First-principles data

| Compound | Case | Method | Minimum Sr–Ge interatomic distance in charge state 0 [Å] | Sr dopant offset from the lattice site at q = 0 [Å] | Minimum Sr–Ge interatomic distance in charge state -1 [Å] | Sr dopant offset from the lattice site at q = -1 [Å] | Minimum Sr–Ge interatomic distance in charge state -2 [Å] | Sr dopant offset from the lattice site at q = -2 [Å] |
|---|---|---|---|---|---|---|---|---|
| diamond-cubic Ge | Sr_Ge | DD-RSH-CAM | 2.81 | 1.38 | 2.82 | 1.35 | 2.86 | 1.29 |